Task: estimate the transition-state theory on optB88-vdW//r2SCAN+rVV10 result for dimethylbis(methylcyclopentadienyl)hafnium adsorbed on a full inhibitor layer of aniline (bound by aniline + OH* → C6H6N* + H2O; 4.2 per nm²) on amorphous HfO2 surface with an OH density of 6.7 nm⁻² (lateral cell area: 1.19 nm²) (remark: not checked against measurements; crowded by its periodic images; one patch of a glass that a learned potential made; with estimated vibrations).
Answer: Arrhenius activation energy of molecular desorption at 250 °C 0.85 eV, lg(k_des/s⁻¹), molecular desorption, T = 150 °C 8.2, lg(k_des/s⁻¹), molecular desorption, T = 250 °C 10.2 and lg(k_des/s⁻¹), molecular desorption, T = 350 °C 11.5

Task: estimate the transition-state theory on rev-vdW-DF2//r2SCAN+rVV10 result for tetrakis(dimethylamido)molybdenum adsorbed on bare Pt(111) (1.07 nm² cell) (remark: this method missed its lab check on desorption; its electronic state is in doubt).
Answer: Arrhenius activation energy of molecular desorption at 250 °C 3.39 eV, lg(k_des/s⁻¹), molecular desorption, T = 150 °C -17.3, lg(k_des/s⁻¹), molecular desorption, T = 250 °C -9.6, lg(k_des/s⁻¹), molecular desorption, T = 350 °C -4.3 and lg(k_des/s⁻¹), molecular desorption, T = 450 °C -0.6

Q: What does transition-state theory on HSE06-D3(BJ)//r2SCAN+rVV10 give for tricarbonyl(2,3-dimethylbutadiene)ruthenium adsorbed on amorphous TiO2 surface with an OH density of 4.1 nm⁻² (lateral cell area: 1.46 nm²) (remark: not checked against measurements; one patch of a glass that a learned potential made)?
A: The Arrhenius activation energy of molecular desorption at 250 °C is 1.09 eV, the lg(k_des/s⁻¹), molecular desorption, T = 150 °C is 5.2, the lg(k_des/s⁻¹), molecular desorption, T = 250 °C is 7.7, the lg(k_des/s⁻¹), molecular desorption, T = 350 °C is 9.4 and the lg(k_des/s⁻¹), molecular desorption, T = 450 °C is 10.6.

Task: estimate the transition-state theory on r2SCAN+rVV10 result for tetrakis(dimethylamido)hafnium adsorbed on a full inhibitor layer of bis(dimethylamino)dimethylsilane (bound by SiMe2(NMe2)2 → SiC4H12N* + C2H6N*; 1.3 per nm²), less one molecule per cell, on clean (110) surface of tungsten (lateral cell area: 1.48 nm²) (remark: not checked against measurements; with estimated vibrations).
Answer: Arrhenius activation energy of molecular desorption at 250 °C 2.51 eV, log10(ν_des / s⁻¹) for desorption of the intact molecule at 250 °C 23.7, lg(k_des/s⁻¹), molecular desorption, T = 150 °C -6.3, lg(k_des/s⁻¹), molecular desorption, T = 250 °C -0.5 and lg(k_des/s⁻¹), molecular desorption, T = 350 °C 3.3

Task: estimate the transition-state theory on HSE06-D3(BJ)//r2SCAN+rVV10 result for trimethylgallium adsorbed on a full inhibitor layer of (dimethylamino)trimethylsilane (bound by SiMe3(NMe2) + H* → SiC3H9* + C2H7N; 2.7 per nm²) on amorphous Al2O3 surface with an OH density of 7.2 nm⁻² (lateral cell area: 1.11 nm²) (remark: not checked against measurements; one patch of a glass that a learned potential made; the slab has a lower form; with estimated vibrations).
Answer: Arrhenius activation energy of molecular desorption at 250 °C 0.56 eV, lg(k_des/s⁻¹), molecular desorption, T = 150 °C 9.4, lg(k_des/s⁻¹), molecular desorption, T = 250 °C 10.7 and lg(k_des/s⁻¹), molecular desorption, T = 350 °C 11.6

Q: What does transition-state theory on r2SCAN+rVV10 give for GaCl3 adsorbed on a full inhibitor layer of (dimethylamino)trimethylsilane (bound by SiMe3(NMe2) → SiC5H14N* + ½ H2; 2.0 per nm²) on bare Mo(110) (1.54 nm² cell) (remark: not checked against measurements; with estimated vibrations)?
A: The Arrhenius activation energy of molecular desorption at 250 °C is 2.02 eV, the log10(ν_des / s⁻¹) for desorption of the intact molecule at 250 °C is 17.2, the lg(k_des/s⁻¹), molecular desorption, T = 150 °C is -6.9, the lg(k_des/s⁻¹), molecular desorption, T = 250 °C is -2.3 and the lg(k_des/s⁻¹), molecular desorption, T = 350 °C is 0.8.

Task: estimate the transition-state theory on rev-vdW-DF2//r2SCAN+rVV10 result for 3-hexyne adsorbed on clean TiN(100) (lateral cell area: 1.16 nm²) (remark: not checked against measurements).
Answer: Arrhenius activation energy of molecular desorption at 250 °C 0.71 eV, lg(k_des/s⁻¹), molecular desorption, T = 150 °C 9.4, lg(k_des/s⁻¹), molecular desorption, T = 250 °C 11.1, lg(k_des/s⁻¹), molecular desorption, T = 350 °C 12.2 and lg(k_des/s⁻¹), molecular desorption, T = 450 °C 12.9

Task: estimate the transition-state theory on optB88-vdW//r2SCAN+rVV10 result for MoF6 adsorbed on amorphous Si3N4 with surface densities of 4.3 NH2 and 4.3 NH per nm² (lateral cell area: 1.16 nm²) (remark: not checked against measurements; one patch of a glass that a learned potential made; the slab has a lower form).
Answer: Arrhenius activation energy of molecular desorption at 250 °C 1.00 eV, lg(k_des/s⁻¹), molecular desorption, T = 150 °C 5.6, lg(k_des/s⁻¹), molecular desorption, T = 250 °C 7.9, lg(k_des/s⁻¹), molecular desorption, T = 350 °C 9.4 and lg(k_des/s⁻¹), molecular desorption, T = 450 °C 10.5

Task: estimate the transition-state theory on rev-vdW-DF2//r2SCAN+rVV10 result for HfI4 adsorbed on SiOCH, modeled as methylated amorphous SiO2 with 2.8 Si-CH3 and 1.4 OH per nm² (lateral cell area: 1.45 nm²) (remark: not checked against measurements; one patch of a glass that a learned potential made; the slab may have a lower form).
Answer: Arrhenius activation energy of molecular desorption at 250 °C 0.64 eV, lg(k_des/s⁻¹), molecular desorption, T = 150 °C 10.2, lg(k_des/s⁻¹), molecular desorption, T = 250 °C 11.7 and lg(k_des/s⁻¹), molecular desorption, T = 350 °C 12.7

Task: estimate the transition-state theory on optB88-vdW//r2SCAN+rVV10 result for tricarbonyl(trimethylenemethane)ruthenium adsorbed on a full inhibitor layer of butanal (bound by butanal → C4H7O* + ½ H2; 3.8 per nm²) on clean (0001) surface of ruthenium (lateral cell area: 1.57 nm²) (remark: not checked against measurements; with estimated vibrations).
Answer: Arrhenius activation energy of molecular desorption at 250 °C 0.62 eV, lg(k_des/s⁻¹), molecular desorption, T = 150 °C 10.2, lg(k_des/s⁻¹), molecular desorption, T = 250 °C 11.6 and lg(k_des/s⁻¹), molecular desorption, T = 350 °C 12.5

Task: estimate the transition-state theory on optB88-vdW//r2SCAN+rVV10 result for GeCl4 adsorbed on clean p(2×2)-reconstructed Si0.5Ge0.5(100) surface with asymmetric dimers (lateral cell area: 1.22 nm²) (remark: not checked against measurements; one random arrangement of the alloy).
Answer: Arrhenius activation energy of molecular desorption at 250 °C 0.48 eV, lg(k_des/s⁻¹), molecular desorption, T = 150 °C 10.0, lg(k_des/s⁻¹), molecular desorption, T = 250 °C 11.1, lg(k_des/s⁻¹), molecular desorption, T = 350 °C 11.9 and lg(k_des/s⁻¹), molecular desorption, T = 450 °C 12.4

Q: What does transition-state theory on r2SCAN+rVV10 give for pentakis(dimethylamido)tantalum adsorbed on clean (0001) surface of cobalt (lateral cell area: 0.84 nm²) (remark: crowded by its periodic images)?
A: The Arrhenius activation energy of molecular desorption at 250 °C is 1.38 eV, the log10(ν_des / s⁻¹) for desorption of the intact molecule at 250 °C is 18.6, the lg(k_des/s⁻¹), molecular desorption, T = 150 °C is 2.1, the lg(k_des/s⁻¹), molecular desorption, T = 250 °C is 5.2, the lg(k_des/s⁻¹), molecular desorption, T = 350 °C is 7.4 and the lg(k_des/s⁻¹), molecular desorption, T = 450 °C is 8.9.

Task: estimate the transition-state theory on optB88-vdW//r2SCAN+rVV10 result for tetrakis(dimethylamido)hafnium adsorbed on a full inhibitor layer of acetic acid (bound by AcOH + OH* → C2H3O2* + H2O; 3.9 per nm²), less one molecule per cell, on amorphous Ta2O5 surface with an OH density of 4.7 nm⁻² (lateral cell area: 1.27 nm²) (remark: not checked against measurements; one patch of a glass that a learned potential made; the slab has a lower form; with estimated vibrations).
Answer: Arrhenius activation energy of molecular desorption at 250 °C 1.44 eV, lg(k_des/s⁻¹), molecular desorption, T = 150 °C 6.6, lg(k_des/s⁻¹), molecular desorption, T = 250 °C 9.8 and lg(k_des/s⁻¹), molecular desorption, T = 350 °C 12.1

Q: What does transition-state theory on optB88-vdW//r2SCAN+rVV10 give for pyridine adsorbed on a-WO3 with 4.1 OH/nm² (W native oxide model) (lateral cell area: 1.46 nm²) (remark: not checked against measurements; one patch of a glass that a learned potential made)?
A: The Arrhenius activation energy of molecular desorption at 250 °C is 1.14 eV, the lg(k_des/s⁻¹), molecular desorption, T = 150 °C is 3.7, the lg(k_des/s⁻¹), molecular desorption, T = 250 °C is 6.3, the lg(k_des/s⁻¹), molecular desorption, T = 350 °C is 8.1 and the lg(k_des/s⁻¹), molecular desorption, T = 450 °C is 9.3.

Q: What does transition-state theory on optB88-vdW//r2SCAN+rVV10 give for bis(2,4-dimethylpentadienyl)ruthenium adsorbed on 2×1-reconstructed Si(100) with both atoms of each dimer terminated by one H apiece (lateral cell area: 1.18 nm²) (remark: not checked against measurements; crowded by its periodic images)?
A: The Arrhenius activation energy of molecular desorption at 250 °C is 0.70 eV, the lg(k_des/s⁻¹), molecular desorption, T = 150 °C is 9.1, the lg(k_des/s⁻¹), molecular desorption, T = 250 °C is 10.7, the lg(k_des/s⁻¹), molecular desorption, T = 350 °C is 11.8 and the lg(k_des/s⁻¹), molecular desorption, T = 450 °C is 12.5.

Q: What does transition-state theory on r2SCAN+rVV10 give for H2O adsorbed on a full inhibitor layer of methanethiol (bound by MeSH → CH3S* + ½ H2; 6.1 per nm²) on clean (111) surface of copper (lateral cell area: 1.48 nm²) (remark: this method missed its lab check on layers' densities and losses)?
A: The Arrhenius activation energy of molecular desorption at 250 °C is 0.20 eV, the log10(ν_des / s⁻¹) for desorption of the intact molecule at 250 °C is 14.0, the lg(k_des/s⁻¹), molecular desorption, T = 150 °C is 11.6, the lg(k_des/s⁻¹), molecular desorption, T = 250 °C is 12.1, the lg(k_des/s⁻¹), molecular desorption, T = 350 °C is 12.4 and the lg(k_des/s⁻¹), molecular desorption, T = 450 °C is 12.6.

Q: What does transition-state theory on r2SCAN+rVV10 give for MoCl5 adsorbed on a full inhibitor layer of ethanol (bound by EtOH + OH* → C2H5O* + H2O; 5.6 per nm²) on Cu2O(100) surface bearing 5.6 bridging OH groups per nm², representing the native oxide of copper (lateral cell area: 1.43 nm²) (remark: not checked against measurements; the adsorbed precursor is ionized, so this holds only at about one per cell; with estimated vibrations)?
A: The Arrhenius activation energy of molecular desorption at 400 °C is 0.97 eV, the log10(ν_des / s⁻¹) for desorption of the intact molecule at 400 °C is 16.5, the lg(k_des/s⁻¹), molecular desorption, T = 250 °C is 7.2, the lg(k_des/s⁻¹), molecular desorption, T = 400 °C is 9.3 and the lg(k_des/s⁻¹), molecular desorption, T = 550 °C is 10.6.

Task: estimate the transition-state theory on rev-vdW-DF2//r2SCAN+rVV10 result for tetrakis(dimethylamido)hafnium adsorbed on bare WC(0001), ending in W (lateral cell area: 0.88 nm²) (remark: not checked against measurements).
Answer: Arrhenius activation energy of molecular desorption at 250 °C 3.58 eV, lg(k_des/s⁻¹), molecular desorption, T = 150 °C -18.5, lg(k_des/s⁻¹), molecular desorption, T = 250 °C -10.3, lg(k_des/s⁻¹), molecular desorption, T = 350 °C -4.8 and lg(k_des/s⁻¹), molecular desorption, T = 450 °C -0.8

Q: What does transition-state theory on rev-vdW-DF2//r2SCAN+rVV10 give for MoO2Cl2 adsorbed on a full inhibitor layer of acetic acid (bound by AcOH + OH* → C2H3O2* + H2O; 4.5 per nm²) on hydroxylated monoclinic ZrO2(-111) facet bearing 4.5 bridging OH groups per square nanometer (lateral cell area: 1.33 nm²) (remark: not checked against measurements; with estimated vibrations)?
A: The Arrhenius activation energy of molecular desorption at 400 °C is 1.29 eV, the lg(k_des/s⁻¹), molecular desorption, T = 250 °C is 6.2, the lg(k_des/s⁻¹), molecular desorption, T = 400 °C is 9.0 and the lg(k_des/s⁻¹), molecular desorption, T = 550 °C is 10.8.

Task: estimate the transition-state theory on optB88-vdW//r2SCAN+rVV10 result for HfCl4 adsorbed on a full inhibitor layer of bis(dimethylamino)dimethylsilane (bound by SiMe2(NMe2)2 + H* → SiC4H12N* + C2H7N; 1.9 per nm²), less one molecule per cell, on disordered RuO2 on Ru(0001) with an OH density of 3.8 nm⁻² (ruthenium native-oxide model) (lateral cell area: 1.57 nm²) (remark: not checked against measurements; its electronic state is in doubt; one patch of a glass that a learned potential made; with estimated vibrations).
Answer: Arrhenius activation energy of molecular desorption at 250 °C 1.88 eV, lg(k_des/s⁻¹), molecular desorption, T = 150 °C -3.7, lg(k_des/s⁻¹), molecular desorption, T = 250 °C 0.6 and lg(k_des/s⁻¹), molecular desorption, T = 350 °C 3.5